Simulation summary

With r2SCAN on HSE06 geometries, we obtain for the O-Si pair (O_As–Si_Ga) in cubic gallium arsenide (charge +1, spin 1/2, about C1 symmetry, nucleus: As with 4 Ga at 2.44 to 2.46 Å, 2.46 Å from the atom with the most spin) (remark: this charge is never the stable one) an eQV_zz/h at the ⁷⁵As nucleus of -17.6 MHz and a spin-up minus spin-down electron count in the atom's Voronoi cell of 0.054 electrons.